- LaBe2H7 (space group R-3, rhombohedral): HSE06 hybrid DFT calculated electronic band gap 4.00 eV